Computed values

With scalar-relativistic ωB97M-V, we obtain for an isolated neutral Ir–Hg atom pair (collision: head-on, energy: CM frame, electronic state: lowest found) (remark: not checked against measurements) a closest-approach distance at 300 eV of 1.033 Å, a closest-approach distance at 1000 eV of 0.788 Å and a closest-approach distance at 3000 eV of 0.594 Å. With transition-state theory on r²SCAN+rVV10, we obtain for one NO molecule in Si4O5N2 in the amorphous state (in one cell's bottleneck window, ringed by 6 Si, 1 N and 5 O, centered 1.97 Å from the nearest glass atom before guest insertion, minimum guest–host separation 2.33 Å (N–O)) (remark: not checked against measurements; a learned potential made the glass; the search can miss sites where the gas takes an electron or reacts; uncertain by an order of magnitude or more; a real film may be far more permeable) a decimal logarithm of the permeability P (mol m⁻¹ s⁻¹ Pa⁻¹) of that simulation cell in the dilute-gas limit at 25 °C of -37.4, a decimal logarithm of the permeability P (mol m⁻¹ s⁻¹ Pa⁻¹) of that simulation cell in the dilute-gas limit at 200 °C of -29.3, a decimal logarithm of the permeability P (mol m⁻¹ s⁻¹ Pa⁻¹) of that simulation cell in the dilute-gas limit at 400 °C of -25.2 and a decimal logarithm of the permeability P (mol m⁻¹ s⁻¹ Pa⁻¹) of that simulation cell in the dilute-gas limit at 900 °C of -20.9. Calculations on wurtzite Al0.67Sc0.33N with La on 16.7% of the cation sites ((0001) film at +3% biaxial strain, one quasi-random Al24Sc16La8N48 cell) with DFT (r2SCAN) (remark: not checked against measurements) yield a static dielectric tensor component ε11 = ε22 at constant strain (3 ∥ c) of 13.82 and a static relative permittivity εr along c at constant strain of 18.55. With DFT (r2SCAN), we obtain for an O atom (bonded to 3 In and 1 Zn; 2.11 Å from the defect) at interstitial H (charge +1; as a hydroxyl; nearest metals In at 2.5 Å, In at 2.7 Å, In at 2.7 Å, In at 2.7 Å and Zn at 2.7 Å) in amorphous InGaZnO_x (In/Ga/Zn molar ratio 2/2/1) (remark: not checked against measurements; a learned potential made the glass; includes a lasting rearrangement of the glass; without the cell's charged background, about 0.2 eV higher per unit of positive charge; with the core hole its sign may differ) an initial-state O 1s core-level binding energy shift relative to the O average in the defect-free film of 0.10 eV and an initial-state O 1s core-level shift (CLS) from the same atom's binding energy in the pristine structure of 0.24 eV. With B3LYP-D4/C-PCM, we obtain for the aqueous oxidation of the Si-H bond of SiH(SiH3)2-H (a cluster model of silicon) by H2O2 with HF (microsolvated by 3 additional waters, 1 M etchant with its components preassociated, oxidation in a single step) (remark: this method missed its lab check; B3LYP-D4 and ωB97M-V disagree, so the saddle may be misplaced) a G(top) − G(bottom) at 25 °C for the two points that set the ωB97M-V barrier of 125.6 kJ/mol. With a collision-limit estimate on CCSD(T)//PBE0-D3(BJ), we obtain for the gas-phase reaction Ge(CF3)Cl3 → GeCl3 + CF3 (remark: not checked against measurements) an upper bound on log10(k∞/s⁻¹) at 200 °C of -12.5, an upper bound on log10(k∞/s⁻¹) at 300 °C of -6.9 and an upper bound on log10(k∞/s⁻¹) at 400 °C of -3.0. Calculations on wurtzite-type AlN with boron substituted on 4.17% of the cation sites ((0001) thin film under +1% biaxial strain, one quasirandom Al46B2N48 supercell) with DFT-PBEsol (remark: not checked against measurements) yield a unit-cell dimension a of 3.122 Å and a unit-cell parameter c of 4.919 Å. With PBE0-D3(BJ)//ωB97X-D3(BJ), we obtain for the gas-phase dissociative ionization e⁻ + BCl(NMe3) → B(NMe3)⁺ + Cl + 2 e⁻ (remark: not checked against measurements) an Eth (thermochemical, 0 K) of 10.13 eV. Calculations on interstitial Ga in wurtzite GaN (P63mc) (in its lowest form at each charge) with hybrid DFT (HSE06) (remark: not checked against measurements) yield a (2+/+) defect level above the top of the valence band of 2.02 eV, a pressure coefficient of the (+2/+1) transition level relative to the valence band maximum of 10 meV/GPa and a d[EC − ε(+2/+1)]/dP of 28 meV/GPa. With RPBE//r²SCAN+rVV10, we obtain for the reaction Hf(NMe2)4 → Hf(NMe2)3* + NMe2* (dissociative adsorption) on bare bixbyite In2O3(111) (slab model with a 1.78 nm² lateral cell) (remark: not checked against measurements) an adsorption energy of the reactant before it reacts (negative values mean binding) of 0.12 eV. With DFT (r2SCAN), we obtain for zinc blende Al0.67Sc0.33N with Hf on 12.5% of the cation sites and compensating vacancies on 4.17% of the cation sites (stress-free, one quasi-random Al24Sc16Hf6N48 cell) (remark: not checked against measurements) an energy above the wurtzite phase of 188.4 meV per formula unit. Calculations on the Σ33 (441)[1-10] symmetric tilt grain boundary in CsCl-type NiAl with DFT-PBEsol (remark: not checked against measurements) yield a grain boundary energy of 1.277 J/m2. Calculations on Co(CH3)Cl* dissociation into CoCl* and CH3* on Co(0001) with harmonic transition-state theory on optB88-vdW//rev-vdW-DF2 (remark: the same calculation in rev-vdW-DF2 missed its lab check on barriers) yield a log10(kf/s⁻¹) at 200 °C of 8.1, a log10(kf/s⁻¹) at 300 °C of 8.9, a log10(kf/s⁻¹) at 400 °C of 9.5 and a log10(k_rev/s⁻¹) at 300 °C, per site at unit coverages of 9.0. Calculations on the sixth intermediate in the aqueous oxidation of the Ge-Ge bond of GeF3-GeH3 (a cluster model of germanium) by HO2⁻ (3 further explicit waters, etchant at 1 mol/L, multistep oxidation; at this point: with the bond broken and nothing in its place) with ωB97M-V/SMD//B3LYP-D4 yield an IAO net charge q(Ge) of the central atom of 0.99 e and a q_IAO(leaving Ge) of 0.82 e. With CCSD(T)//ωB97X-D3(BJ), we obtain for the electron-attachment-induced fragmentation of vapor-phase SnH(OH)3 into Sn(OH)3⁻ and neutral H (remark: not checked against measurements) an Eth (thermochemical, 0 K) of 0.05 eV. With DFT (r2SCAN), we obtain for Al at the Ir Σ3 (112)[1-10] symmetric tilt GB (fcc) (0.72 nm² per solute atom) (remark: not checked against measurements) a FS segregation energy with the solute staying at the site exposed by cleavage, substitutional site in bulk Ir as zero (negative = bound) of -0.50 eV. Calculations on a surface Hf atom (bonded to 6 O, and to O of the adsorbate; 3.1 Å below the adsorbate-free surface's top heavy atom; one of 2 alike) beside adsorbed atomic O on amorphous HfO2 with 6.7 OH per nm² (coverage 0.84 per nm²) with r²SCAN+rVV10 (remark: one small patch, and a learned potential made the glass; a bond of the surface opens) yield a Hf-O bond length (min) of 2.05 Å, a maximum bond distance r_max(Hf–O) of 2.22 Å and a substrate–adsorbate bond distance d(Hf–O) of 2.18 Å. With transition-state theory on optB88-vdW//r²SCAN+rVV10, we obtain for the reaction O-H* + HfCl4 → O-HfCl3* + HCl at a full inhibitor layer of butanoic acid (bound by nPrCOOH + OH* → C4H7O2* + H2O; 3.4 per nm²) on a-SiO2 slab with 4.1 surface OH per nm² (10 Pa gas pressure, 1.45 nm² cell) (remark: not checked against measurements; from a constrained structure, not a true saddle; one patch of a glass that a learned potential made; the slab has a lower form; with estimated vibrations) a log10 of the site-normalized net reaction rate in s⁻¹ at 150 °C, with competing channels neglected of -10.9, a log10 of the site-normalized net reaction rate in s⁻¹ at 250 °C, with competing channels neglected of -6.3 and a log10 of the site-normalized net reaction rate in s⁻¹ at 350 °C, with competing channels neglected of -3.7. With DFT (r2SCAN), we obtain for fcc-Cu(111)/H/fcc-Cu(111) with an interfacial H areal density of 12 nm⁻² (stacking from bottom to top, close-packed rows parallel, leads aligned) (remark: an idealized interface) a mean net Bader charge on interlayer H of -0.28 e and a shortest H-Cu contact of 1.76 Å. Calculations on a Zn atom (bonded to 4 O; 3.67 Å from the defect) at interstitial H (charge -1; as H on metal; nearest metals Ga at 1.6 Å, Ga at 2.0 Å, Ga at 2.8 Å, Zn at 3.3 Å and In at 3.4 Å) in amorphous InGaZnO4 of low density (4.75 g/cm³) with HSE06 on r²SCAN geometries (remark: such values missed their lab check; a learned potential made the glass; usually not the lowest form at this charge) yield an electric quadrupole interaction constant C_Q(⁶⁷Zn) of 31.8 MHz. With ωB97X-D3(BJ), we obtain for the transition state of the gas-phase reaction Hf(CH3)2Cp2 + HOSiH2OSiH2OH → Hf(OSiH2OSiH2OH)(CH3)Cp2 + CH4 (singlet path; path: proton relay through the neighboring OH; second reactant: a molecular model of a pair of neighbouring silanols; surface modeled: silica) a r_Hf–C (breaking bond) of 2.49 Å, a Hf–C Mayer BO (bond being broken) of 0.63, a H-O distance (shorter breaking bond) of 0.96 Å, a H-O Mayer bond order (shorter breaking bond) of 0.90, a H-O distance (longer breaking bond) of 1.09 Å and a H-O Mayer bond order (longer breaking bond) of 0.53. With HSE06 + Boltzmann transport with a constant mean free path, we obtain for orthorhombic CoYGe2 (Cmcm, orthorhombic) (r2SCAN-relaxed structure, c < a < b) (remark: the same calculation in r2SCAN missed its lab check; so anisotropic that a polycrystal's value can lie far from the mean) an apparent carrier concentration from the magnitude of the mean Hall coefficient at 295 K of 6.09 ×10²² cm⁻³ and a Hall mobility at 295 K divided by the mean free path in nm of 0.748 cm² V⁻¹ s⁻¹. Calculations on the aqueous half-reaction [Ru(C2H8N2)(H2O)4]³⁺ + e⁻ ⇌ [Ru(C2H8N2)(H2O)4]²⁺ (ligand, in any protonation state: ethylenediamine) with r²SCAN-D4/SMD//B3LYP-D4 with 12 explicit outer waters (remark: the method's mean absolute error on like measurements is 0.30 V) yield an E⁰ vs. standard hydrogen electrode of -0.34 V. With rev-vdW-DF2 on r²SCAN+rVV10 geometries, we obtain for Bi single atom on divacancy-defective freestanding h-BN monolayer (remark: the same calculation in r2SCAN+rVV10 missed its lab check) a binding energy at the most stable site, relative to the free atom (positive = bound) of 5.06 eV, a ΔETS for atom permeation, referenced to the gas-phase atom of -2.43 eV, a most favorable site energy, adatom on the perfect sheet as reference of -4.88 eV and an energy difference between the penetration transition state and an adatom on the pristine sheet, positive if the transition state is higher of -2.25 eV. Calculations on substitutional P on the Li site (P_{Li}) in ferroelectric TaLiO3 (R3c, rhombohedral) with DD-RSH-CAM (remark: this charge state isn't settled) yield a nearest-neighbour distance dNN of P (neighbour: O), charge +4 of 1.69 Å, a P dopant offset from the lattice site at q = +4 of 0.34 Å, a nearest-neighbour distance dNN of P (neighbour: O), charge +2 of 1.59 Å and a P dopant offset from the lattice site at q = +2 of 1.23 Å. Calculations on the gas-phase reaction GeMeCl3 → GeCl3 + Me with a collision-limit estimate on CCSD(T)//PBE0-D3(BJ) (remark: not checked against measurements) yield an upper bound on log10(k∞/s⁻¹) at 200 °C of -18.6, an upper bound on log10(k∞/s⁻¹) at 300 °C of -12.2 and an upper bound on log10(k∞/s⁻¹) at 400 °C of -7.6. Calculations on substitutional P on the Ga site (P_{Ga}) in monoclinic Al7GaN8 (Cm, monoclinic) (chemically ordered alloy, elemental reservoirs (Δμi = 0 for all species)) with hybrid DFT (HSE06) (remark: not checked against measurements) yield a formation energy (EF = Eg/2) of 1.22 eV, a lowest-formation-energy charge state at midgap of 2 e, an E_form at the VBM (q = +2) of -4.01 eV and an E_form at the VBM (q = 0) of 3.94 eV. With optB88-vdW//rev-vdW-DF2, we obtain for the CO adlayer on the Mo/Si-terminated (110) surface of tetragonal MoSi2 (slab area 1.25 × 10⁻¹⁴ cm² per cell) (remark: not checked against measurements) an average binding energy per adsorbate at 0.8 per nm², with negative meaning bound of -1.99 eV, an average binding energy per adsorbate at 2.4 per nm², with negative meaning bound of -2.01 eV, an average binding energy per adsorbate at 5.6 per nm², with negative meaning bound of -2.04 eV, an average binding energy per adsorbate at 6.4 per nm², with negative meaning bound of -1.86 eV, an average binding energy per adsorbate at 8.0 per nm², with negative meaning bound of -1.56 eV and an average binding energy per adsorbate at 11.2 per nm², with negative meaning bound of -1.17 eV. Calculations on HCOOH* dissociation to COOH* + H* on Cl/Rh(111) with 6.0 Cl atoms/nm² (slab area 1.01 × 10⁻¹⁴ cm² per cell) with rev-vdW-DF2 (remark: this method missed its lab check on clean surfaces' barriers; the clean surface's value is doubtful) yield an ETS(covered) − ETS(clean), both relative to the gas phase of 0.11 eV. With harmonic transition-state theory on rev-vdW-DF2, we obtain for the formation of Al(CH3CH(CH2)CH3)* and I* from Al(CH3CH(CH2)CH3)I* on the Al-terminated (110) facet of Al3Ti (remark: this method missed its lab check on barriers) a log10(kf/s⁻¹) at 200 °C of 11.0, a log10(kf/s⁻¹) at 300 °C of 11.2, a log10(kf/s⁻¹) at 400 °C of 11.4 and a log10(k_rev/s⁻¹) at 300 °C, per site at unit coverages of 12.3. With transition-state theory on r²SCAN+rVV10, we obtain for HfCl4 adsorbed on a full inhibitor layer of pyrrole (bound by pyrrole → C4H4N* + ½ H2; 4.7 per nm²) on W(110) (clean surface) (10 Pa gas pressure, 1.48 nm² cell) (remark: not checked against measurements; with estimated vibrations) a log10 of the equilibrium fractional coverage by the intact molecule at 250 °C, ignoring reactions of -7.2. With ωB97X-D3(BJ), we obtain for gaseous ZrMeCl2⁻ (singlet, anion of: dichloro(methyl)zirconium) (remark: a ground state's spin is unsure) a Hirshfeld charge of the zirconium atom of 0.04 e, a Hirshfeld charge of the methyl ligand of -0.34 e and a Hirshfeld charge per Cl atom of -0.35 e.